DFT results

r2SCAN+rVV10 predicts that SnY6As2Te3 [C2/m, #12] has a CIELAB lightness L* of 62, a CIE 1976 a* coordinate of 2, a b* value of 0.00 and a chroma C* of 2.
r²SCAN predicts that Ag5AsS5 [C2/m] has a CIELAB lightness L* of 66, a CIE 1976 a* coordinate of -8, a b* value of 1 and a chroma C* of 8.
r²SCAN predicts that Zn3Rh2Y [Cmcm, #63] has a CIELAB lightness L* of 79, a CIE 1976 a* coordinate of 0.00, a b* value of 9 and a chroma C* of 9.
r²SCAN gives Ga3Rh2Sr4 [C2/m, #12] a CIELAB lightness L* of 74, a CIE 1976 a* coordinate of 5, a b* value of 6 and a chroma C* of 8.
r²SCAN gives Mg2Ni2In [C2/c] a CIELAB lightness L* of 81, a CIE 1976 a* coordinate of 2, a b* value of 2 and a chroma C* of 3.
r²SCAN predicts that Ba2Ag4AuGa3 [P-4m2] has a CIELAB lightness L* of 84, a CIE 1976 a* coordinate of -1, a b* value of 2 and a chroma C* of 2.
r²SCAN gives BaRh3Cu2 [P6/mmm] a CIELAB lightness L* of 83, a CIE 1976 a* coordinate of 2, a b* value of 6 and a chroma C* of 6.
r²SCAN predicts that OsZnBa2O6 [Fm-3m, #225] has a CIELAB lightness L* of 54, a CIE 1976 a* coordinate of -1, a b* value of -11 and a chroma C* of 11.
r²SCAN predicts that Zn3Pd3Mg [R-3m, #166] has a CIELAB lightness L* of 84, a CIE 1976 a* coordinate of 4, a b* value of 13 and a chroma C* of 13.
r2SCAN+rVV10 gives Ir2Te2BrCl [Pmm2, #25] a CIELAB lightness L* of 68, a CIE 1976 a* coordinate of 2, a b* value of 8 and a chroma C* of 8.
r²SCAN gives TiTaAuC [R3m] a CIELAB lightness L* of 76, a CIE 1976 a* coordinate of 9, a b* value of 1 and a chroma C* of 9.
r²SCAN predicts that Sc6Ir5Sn [Immm] has a CIELAB lightness L* of 72, a CIE 1976 a* coordinate of 10, a b* value of 15 and a chroma C* of 18.
r²SCAN gives InScCa [Pnma, #62] a CIELAB lightness L* of 81, a CIE 1976 a* coordinate of -4, a b* value of 10 and a chroma C* of 10.
r²SCAN predicts that CoLiAs [P4/nmm, #129] has a CIELAB lightness L* of 72, a CIE 1976 a* coordinate of 0.00, a b* value of 5 and a chroma C* of 5.
r²SCAN predicts that SnZr4C2S [P-6m2, #187] has a CIELAB lightness L* of 74, a CIE 1976 a* coordinate of 2, a b* value of 3 and a chroma C* of 3.
r²SCAN gives IrZrAs [Imm2, #44] a CIELAB lightness L* of 74, a CIE 1976 a* coordinate of 4, a b* value of -3 and a chroma C* of 5.
r²SCAN predicts that Al2GaAuYb [I4mm, #107] has a CIELAB lightness L* of 78, a CIE 1976 a* coordinate of -2, a b* value of -5 and a chroma C* of 5.
r²SCAN gives PdIr5V2 [Amm2, #38] a CIELAB lightness L* of 85, a CIE 1976 a* coordinate of 0.00, a b* value of -2 and a chroma C* of 2.
r²SCAN predicts that Hf5Mg [P-62m, #189] has a CIELAB lightness L* of 79, a CIE 1976 a* coordinate of 0.00, a b* value of 3 and a chroma C* of 3.
r²SCAN gives SnTaHf2 [P4/mmm, #123] a CIELAB lightness L* of 74, a CIE 1976 a* coordinate of 4, a b* value of -1 and a chroma C* of 4.
r²SCAN gives CoFeNb [Imma, #74] a CIELAB lightness L* of 82, a CIE 1976 a* coordinate of 0.00, a b* value of 2 and a chroma C* of 2.
r²SCAN predicts that Cu4SrP2 [P4_2/mnm, #136] has a CIELAB lightness L* of 75, a CIE 1976 a* coordinate of -4, a b* value of 5 and a chroma C* of 7.
r²SCAN gives Ni3Sr2P3 [Immm, #71] a CIELAB lightness L* of 73, a CIE 1976 a* coordinate of -5, a b* value of 6 and a chroma C* of 7.
r²SCAN gives IrMg4Y [Pmma, #51] a CIELAB lightness L* of 80, a CIE 1976 a* coordinate of 3, a b* value of 7 and a chroma C* of 8.
r2SCAN+U gives Fe4LaSr3O12 [Im-3m, #229] a CIELAB lightness L* of 50, a CIE 1976 a* coordinate of 0.00, a b* value of -12 and a chroma C* of 12.
r²SCAN predicts that AlPt4Y [Cmmm, #65] has a CIELAB lightness L* of 81, a CIE 1976 a* coordinate of -1, a b* value of 2 and a chroma C* of 3.
r²SCAN gives InNiSc2 [P4/mmm, #123] a CIELAB lightness L* of 72, a CIE 1976 a* coordinate of -2, a b* value of -2 and a chroma C* of 3.
r²SCAN gives InYLa [P6_3/mmc, #194] a CIELAB lightness L* of 77, a CIE 1976 a* coordinate of 2, a b* value of 3 and a chroma C* of 3.
r²SCAN predicts that Zn9La2Sr [R-3m, #166] has a CIELAB lightness L* of 84, a CIE 1976 a* coordinate of -1, a b* value of 0.00 and a chroma C* of 1.
r²SCAN gives Ta9Nb2 [C2/m] a CIELAB lightness L* of 69, a CIE 1976 a* coordinate of 9, a b* value of -4 and a chroma C* of 10.
r²SCAN gives AlPtRhSc [F-43m, #216] a CIELAB lightness L* of 68, a CIE 1976 a* coordinate of 13, a b* value of 3 and a chroma C* of 13.
r2SCAN+rVV10 gives La2SnSb [Cmcm] a CIELAB lightness L* of 70, a CIE 1976 a* coordinate of 1, a b* value of 0.00 and a chroma C* of 1.